An O atom (bonded to 3 In; to 4 In without the defect; 3.48 Å from the defect) at an O vacancy (charge +2; the missing O was bonded to 2 In and 1 Ga; nearest metals In at 2.3 Å, Ga at 2.3 Å, In at 2.4 Å, Ga at 3.2 Å and In at 3.4 Å) in a-InGaO (In:Ga = 3:1) was studied in DFT-r2SCAN (remark: not checked against measurements; a learned potential made the glass; includes a lasting rearrangement of the glass; without the cell's charged background, about 0.2 eV higher per unit of positive charge; with the core hole its sign may differ), where its initial-state ΔBE(O 1s) vs. the O mean in the defect-free film equals -0.13 eV and its defect-induced initial-state shift in the O 1s binding energy of the same atom equals -0.17 eV.

Within r2SCAN+rVV10, a loss peak (mostly the Si-O stretch of O bonded to In and Si) in the infrared difference spectrum (after less before, reacting groups only, field normal to the surface, 20 cm-1 line width) of the step In-O-H* + HfCl4 → In-O-HfCl3* + HCl (earlier: InMe3 binds at O-H and loses Me as CH4, then H2O replaces the grafted group's Me with OH, releasing CH4 (twice)) on alpha-cristobalite SiO₂ (101) surface carrying 4.9 × 10¹⁴ single silanols/cm² (1.6 nm² supercell) (remark: not checked against measurements; the product may have lower forms) is found to have a magnitude of the negative IR difference peak per cell, as the intensity of one line of equal height of 150 km/mol.

Within r2SCAN+rVV10, a free-standing (111) slab of monoclinic (P21/c) HfO₂ with 5 cation layers (HCl adsorbed on both faces, 3 per 49 Å² on each) (remark: not checked against measurements; sensitive to the arrangement of H; the k-mesh can miss a band edge) is found to have a mean ionization potential (IP) of the top and bottom surfaces of 7.99 eV and an EA (average of both surfaces) of 4.31 eV.

A N interstitial (Nᵢ) in wurtzite aluminum nitride [#186] (spin-polarized, total moment 1 μB at charge state 0 and 0 μB at charge state -1) was studied in DFT-r2SCAN (remark: such barriers missed their lab check, and real ones can be far lower), where its classical hole-capture energy barrier from the crossing of the configuration-coordinate curves, initial charge -1 equals 0.58 eV and its Marcus barrier for valence-band hole capture by the -1 charge state equals 0.18 eV.

An In atom (neighbours O at 2.16, 2.20, 2.21, 2.24, 2.32 and 2.34 Å; nearest metal Ga at 3.06 Å; 2.68 Å from the defect) at an O vacancy with one H 3.7 Å away (charge 0; as H on metal; the missing O was bonded to 1 In and 2 Ga; the metals nearest to the vacant site are In at 1.7 Å, Ga at 1.8 Å, In at 2.7 Å, Ga at 2.8 Å and Ga at 3.2 Å) in non-crystalline In–Ga–Zn oxide with [In]:[Ga]:[Zn] = 1:2:1 was studied in HSE06 on r2SCAN geometries (remark: a learned potential made the glass; it may ionize in a larger cell; this form is never the stable one in HSE06), where its atomic s spin population ρs in the PAW sphere equals 0.005 electrons, its α minus β p-electron population in the atom's PAW sphere equals 0.000 electrons and its atomic d spin population ρd within the PAW radius equals 0.000 electrons.

the reaction HfHCpN* → HfH(Cp)* + N* on Hf/N-terminated HfN(100) was studied in rev-vdW-DF2 (remark: this method missed its lab check), where its Ea from the adsorbed reactant equals 2.83 eV.

Within HSE06 ΔSCF on r2SCAN+rVV10 geometries, an N atom (in C8H25HfN4; bonded to 2 C and Hf; one of 3 alike) of reacted Hf(NMe2)4 (turned into C8H25HfN4 (with H from the slab, on O)) on hydroxylated ZnO(10-10) surface of wurtzite with 3.0 terminal OH, 3.0 bridging OH and 3.0 H₂O molecules per nm² (adsorption density 0.75 nm⁻²) (remark: its lab check passed, but had no case like this; other products may be lower) is found to have a N 1s BE (vs. E_vac of the adsorbate-free surface, one-point calibration to experiment) of 402.46 eV.

Nb on Mg's site in MgO [Fm-3m] (net spin 0 μB at charge +3 and 1 μB at charge +2) was studied in HISS (remark: such values missed their lab check), where its E_rel (q = +3, from the q = +2 geometry) equals 1.34 eV, its mean number of phonons emitted (Huang–Rhys factor) on relaxing in charge state +3 from the charge +2 geometry equals 16, its effective vibrational quantum ħΩ at charge +3 along the generalized coordinate Q between charge states +3 and +2 equals 81 meV, its E_rel (q = +2, from the q = +3 geometry) equals 1.36 eV, its mean number of phonons emitted (Huang–Rhys factor) on relaxing in charge state +2 from the charge +3 geometry equals 17 and its effective vibrational quantum ħΩ at charge +2 along the generalized coordinate Q between charge states +3 and +2 equals 78 meV.